Simulation summary

According to r²SCAN+U, YNiF5 (space group C2/c, No. 15) has a valence-band separation E_v1 − E_v2 within the VBM spin channel of 0.00 eV.
According to r²SCAN+U+rVV10, FrVI3 (space group P63/mmc, No. 194) has a valence-band separation E_v1 − E_v2 within the VBM spin channel of 0.00 eV.
According to r²SCAN, AlPuO3 (space group Pm-3m) has a valence-band separation E_v1 − E_v2 within the VBM spin channel of 0.95 eV.
At the r²SCAN+U level, CrHfTaO6 (space group P42nm, No. 102) shows a valence-band separation E_v1 − E_v2 within the VBM spin channel of 0.00 eV.